First-principles data

At the r2SCAN+D3(BJ) level, the point defect S_I in ScClI₂ [C2/m] (dopant: S, 6.25%) shows a lattice constant a of 7.030 Å, a lattice constant b of 11.73 Å, a lattice constant c of 7.097 Å, a mean distance from the doped site to its 2 nearest neighbours of 2.401 Å and a change in volume per atom of -3.824 %. According to DFT (r2SCAN), a neutral Cu interstitial in Si11C [P-4m2] (48-atom cell) has a largest shift of a host atom of 0.096 Å. According to HSEsol+SOC, MgRbSb [P4/nmm] has a theoretical band gap of 1.42 eV. At the DFT (r2SCAN) level, the point defect Hᵢ⁰ in AgFr₂SbCl₆ [Fm3̄m] (30-atom supercell) shows a theoretical widest gap near the Fermi level of 1.670 eV and a theoretical gap between filled and empty levels of 1.670 eV. At the hybrid DFT (HSE06) level, a neutral Ni-on-Ru antisite in MgRuNiGa [F-43m] (32-atom cell) shows a density of states within about 0.4 eV of the Fermi level of 0.270 states/eV per atom. According to DFT (PBEsol), the point defect v_Co⁰ (next to 10 Co and 2 V) in Co₇V [Fm3̄m] (32-atom supercell) (remark: doubtful) has a density of states within about 0.4 eV of the Fermi level of 1.250 states/eV per atom, a spin polarisation near the Fermi level of -37.63 %, a net spin moment of the cell of 30.93 μB and a largest spin moment on one atom of 1.685 μB. According to DFT (r2SCAN), the point defect Pt_Ir (next to 10 Ir and 2 Rh) in RhIr₇ [Fm3̄m] (1 of 28 replaced) has a substitution energy of 0.11 eV. According to HSE12s, the point defect Br_S in In₂GeSTe₂ [I4mm] (1 of 5 replaced) has a density of states within about 0.4 eV of the Fermi level of 0.295 states/eV per atom. According to hybrid DFT (HSE06), the point defect F_O (site 1 of 2) in Al₂FeLaO₆ [R3] (dopant: F, 4.17%) (remark: not the ground state; doubtful) has a theoretical widest gap near the Fermi level of 1.802 eV. At the vdW-DF2 level, the (110) surface plane of SnPt₄ [I4/m] (8.9 Å slab) shows a theoretical band gap of 0.00 eV. At the MACE-MPA-0 (machine-learned potential) level, VCu2 [P6/mmm] shows a lowest optical phonon at the zone centre (negative if imaginary) of 47.63 cm⁻¹. At the DFT (PBEsol) level, the point defect Na_In in B1 indium monoarsenide (1 of 16 replaced) (remark: doubtful) shows a substitution energy of -0.02 eV. According to rVV10, Be substituting for Ag in AgC4N3 [Ima2] (1 in 4) has a net spin moment of the cell of 1 μB and a largest spin moment on one atom of 0.062 μB. At the TPSS level, the point defect V_Te⁰ in Zr₃Te₂ [I4/mmm] (Zr-rich environment, 25 atoms per supercell) (remark: doubtful: it includes the strain energy of another functional's geometry) shows a formation energy of 1.41 eV. According to DFT (PBEsol), the (112̄0) surface plane of AlNb₄GeC₂ [P6̄m2] (7.9 Å slab) has a work function of 3.85 eV. At the DFT (r2SCAN) level, the point defect V_Ni⁰ in InNi₃Mg₂ [P6₃/mmc] (36-atom supercell) shows a density of states within about 0.4 eV of the Fermi level of 0.658 states/eV per atom.